Computed values

Calculations on Tl2TeS3 (space group Pnma, No. 62) with r2SCAN+rVV10 yield a shear modulus of 9 GPa and a Young's modulus of 25 GPa.